Simulation summary

Mg on Ti's site in rutile TiO2 (P42/mnm) (net spin 0 μB at charge 0 and 1 μB at charge -1, in a metastable form at charge -1) was studied in HSE06 (remark: the same atoms are lower as another defect; one charge is never the lowest (negative U); depends on the cell's size; the host also self-traps holes; such energies were too low in their lab check), where its vertical PL energy, valence band hole captured by the defect at q = -1 equals 2.05 eV.
A substitutional Li impurity at the Al site (Li_Al) in α-Al₂O₃ (net spin moment: 1 μB for charge +1, 0 μB for charge 0) was studied in HSE06 (remark: such energies were too low in their lab check), where its vertical emission energy for recombination of a conduction band electron with the defect in charge state +1 equals 5.72 eV and its vertical absorption energy for exciting a valence band electron to the defect at charge +1 equals 2.39 eV.
The Pt-C pair (Pt_Si–Cᵢ) in Si (net magnetization 1 μB (q = +1), 0 μB (q = 0), metastable geometry for q = 0) was studied in DD-r2SCAN (remark: the same atoms are lower as another defect; a lower electronic state was found; such values missed their lab check), where its vertical emission energy for recombination of a conduction band electron with the defect in charge state +1 equals 0.65 eV, its vertical optical ionization energy, electron to the conduction band, initial charge state 0 equals 0.82 eV, its vertical PL energy, valence band hole captured by the defect at q = 0 equals 0.33 eV and its vertical absorption energy for exciting a valence band electron to the defect at charge +1 equals 0.49 eV.
Within HISS, the Ti-N pair (Ti_Hf–Nᵢ) in monoclinic HfO₂ (net spin moment: 1 μB for charge +2, 0 μB for charge +1) (remark: a lower electronic state was found; the host also self-traps holes; such values missed their lab check) is found to have a vertical PL energy, valence band hole captured by the defect at q = +1 of 0.49 eV and a vertical absorption energy for exciting a valence band electron to the defect at charge +2 of 4.97 eV.
The C-vacancy pair (C_N–V_N) in beta-Si₃N₄ (P6₃/m) (N sites: CN = 3 to Si, d_avg = 1.73 Å, and CN = 3 to Si, d_avg = 1.74 Å, M = 1 μB (q = +1), 0 μB (q = 0), metastable at q = +1) was studied in HISS (remark: one charge is never the lowest (negative U); such values missed their lab check), where its vertical emission energy for recombination of a conduction band electron with the defect in charge state +1 equals 3.78 eV, its vertical optical ionization energy, electron to the conduction band, initial charge state 0 equals 6.23 eV, its vertical PL energy, valence band hole captured by the defect at q = 0 equals 0.39 eV and its vertical absorption energy for exciting a valence band electron to the defect at charge +1 equals 2.84 eV.
Interstitial N in wurtzite AlN (P63mc) (net spin 2 μB at charge +1 and 1 μB at charge 0) was studied in r2SCAN (remark: such energies were too low in their lab check), where its vertical emission energy for recombination of a conduction band electron with the defect in charge state +1 equals 2.03 eV, its vertical optical ionization energy, electron to the conduction band, initial charge state 0 equals 4.43 eV, its vertical PL energy, valence band hole captured by the defect at q = 0 equals 0.48 eV and its vertical absorption energy for exciting a valence band electron to the defect at charge +1 equals 2.87 eV.
Within DD-r2SCAN, a substitutional Rh impurity at the Si site (Rh_Si) in 3C-SiC (net spin moment: 0 μB for charge +1, 1 μB for charge 0) (remark: such values missed their lab check) is found to have a vertical emission energy for recombination of a conduction band electron with the defect in charge state +1 of 0.47 eV, a vertical optical ionization energy, electron to the conduction band, initial charge state 0 of 1.08 eV, a vertical PL energy, valence band hole captured by the defect at q = 0 of 1.52 eV and a vertical absorption energy for exciting a valence band electron to the defect at charge +1 of 2.13 eV.
A substitutional Ag impurity at the Hf site (Ag_Hf) in ordered Hf₀.₅Zr₀.₅O₂ (Pc) (net spin moment: 0 μB for charge -1, 1 μB for charge -2) was studied in DD-r2SCAN (remark: the host also self-traps holes; such values missed their lab check), where its vertical PL energy, valence band hole captured by the defect at q = -2 equals 1.00 eV and its vertical absorption energy for exciting a valence band electron to the defect at charge -1 equals 3.19 eV.
Within HISS, a substitutional Cl impurity at the P site (Cl_P) in GaP (net spin moment: 1 μB for charge +1, 0 μB for charge 0) (remark: one charge is never the lowest (negative U); such values missed their lab check) is found to have a vertical emission energy for recombination of a conduction band electron with the defect in charge state +1 of 0.23 eV, a vertical optical ionization energy, electron to the conduction band, initial charge state 0 of 2.34 eV, a vertical PL energy, valence band hole captured by the defect at q = 0 of 0.20 eV and a vertical absorption energy for exciting a valence band electron to the defect at charge +1 of 2.31 eV.
Within r2SCAN, a substitutional C impurity at the O site (C_O) in hexagonal La₂O₃ (net magnetization 1 μB (q = +3), 2 μB (q = +2), metastable geometry for q = +2) (remark: one charge is never the lowest (negative U); the host also self-traps holes; such energies were too low in their lab check) is found to have a vertical PL energy, valence band hole captured by the defect at q = +2 of 2.23 eV.
Tc on Mg's site in MgO (Fm-3m) (net spin 2 μB at charge +3 and 3 μB at charge +2) was studied in HISS (remark: such values missed their lab check), where its vertical emission energy for recombination of a conduction band electron with the defect in charge state +3 equals 6.18 eV and its vertical absorption energy for exciting a valence band electron to the defect at charge +3 equals 1.63 eV.
Within HSE06, Al on Si's site next to interstitial F in alpha-quartz SiO2 (P3221) (net spin 0 μB at charge 0 and 1 μB at charge -1) (remark: the same atoms are lower as another defect; a lower electronic state was found; such energies were too low in their lab check) is found to have a vertical emission energy for recombination of a conduction band electron with the defect in charge state 0 of 0.55 eV and a vertical absorption energy for exciting a valence band electron to the defect at charge 0 of 7.27 eV.
Within r2SCAN, Sb on Y's site in cubic Y2O3 (Ia-3) (on the Y site with 6 O neighbours at a mean 2.28 Å, net spin 1 μB at charge +1 and 0 μB at charge 0) (remark: one charge is never the lowest (negative U); the host also self-traps holes; such energies were too low in their lab check) is found to have a vertical PL energy, valence band hole captured by the defect at q = 0 of 0.72 eV and a vertical absorption energy for exciting a valence band electron to the defect at charge +1 of 3.28 eV.
The vacancy-H pair (V_Ga–Hᵢ) in monoclinic Ga₂O₃ (Ga site type: 4 × O at mean 1.84 Å, spin polarization 1 μB at q = -1 and 0 μB at q = -2, metastable minimum used for q = -2) was studied in HSE06 (remark: the host also self-traps holes; such energies were too low in their lab check), where its vertical PL energy, valence band hole captured by the defect at q = -2 equals 0.99 eV and its vertical absorption energy for exciting a valence band electron to the defect at charge -1 equals 3.53 eV.
A substitutional Cu impurity at the Zr site (Cu_Zr) in monoclinic ZrO₂ (net spin moment: 0 μB for charge -1, 1 μB for charge -2) was studied in HSE06 (remark: the spin is unsure; the host also self-traps holes; such energies were too low in their lab check), where its vertical PL energy, valence band hole captured by the defect at q = -2 equals 0.32 eV and its vertical absorption energy for exciting a valence band electron to the defect at charge -1 equals 2.56 eV.
A substitutional N impurity at the O site (N_O) in bixbyite Sc₂O₃ (net spin moment: 1 μB for charge 0, 0 μB for charge -1) was studied in HSE06 (remark: such energies were too low in their lab check), where its vertical emission energy for recombination of a conduction band electron with the defect in charge state 0 equals 2.32 eV, its vertical optical ionization energy, electron to the conduction band, initial charge state -1 equals 4.64 eV, its vertical PL energy, valence band hole captured by the defect at q = -1 equals 1.07 eV and its vertical absorption energy for exciting a valence band electron to the defect at charge 0 equals 3.39 eV.
Within HISS, a B interstitial defect (Bᵢ) in cubic diamond (C) (net magnetization 0 μB (q = +1), 1 μB (q = 0), metastable geometry for q = +1) (remark: such values missed their lab check) is found to have a vertical emission energy for recombination of a conduction band electron with the defect in charge state +1 of 4.56 eV, a vertical optical ionization energy, electron to the conduction band, initial charge state 0 of 4.86 eV, a vertical PL energy, valence band hole captured by the defect at q = 0 of 1.15 eV and a vertical absorption energy for exciting a valence band electron to the defect at charge +1 of 1.46 eV.
Within r2SCAN, a N interstitial defect (Nᵢ) in bixbyite In₂O₃ (net magnetization 1 μB (q = +4), 0 μB (q = +3), metastable geometry for q = +3) (remark: the same atoms are lower as another defect; one charge would lose its carrier to a band; such energies were too low in their lab check) is found to have a vertical emission energy for recombination of a conduction band electron with the defect in charge state +4 of 0.53 eV.
A substitutional N impurity at the O site (N_O) in rhombohedral perovskite LaAlO₃ (net spin moment: 1 μB for charge 0, 0 μB for charge -1) was studied in DD-r2SCAN (remark: such values missed their lab check), where its vertical emission energy for recombination of a conduction band electron with the defect in charge state 0 equals 2.60 eV, its vertical optical ionization energy, electron to the conduction band, initial charge state -1 equals 4.79 eV, its vertical PL energy, valence band hole captured by the defect at q = -1 equals 1.46 eV and its vertical absorption energy for exciting a valence band electron to the defect at charge 0 equals 3.64 eV.
The Li-F pair (Li_Zn–Fᵢ) in InGaZnO₄ (P2/m) (cation-ordered cell, M = 4 μB at charge +2, M = 3 μB at charge +1) was studied in DD-r2SCAN (remark: the same atoms are lower as another defect; such values missed their lab check), where its vertical emission energy for recombination of a conduction band electron with the defect in charge state +2 equals 1.93 eV and its vertical absorption energy for exciting a valence band electron to the defect at charge +2 equals 2.15 eV.
Within HISS, the Cd-vacancy pair (Cd_Ga–V_Ga) in GaN (net magnetization 0 μB (q = 0), 1 μB (q = -1), metastable geometry for q = -1) (remark: the same atoms are lower as another defect; a lower electronic state was found; such values missed their lab check) is found to have a vertical emission energy for recombination of a conduction band electron with the defect in charge state 0 of 0.73 eV, a vertical optical ionization energy, electron to the conduction band, initial charge state -1 of 2.94 eV, a vertical PL energy, valence band hole captured by the defect at q = -1 of 1.12 eV and a vertical absorption energy for exciting a valence band electron to the defect at charge 0 of 3.33 eV.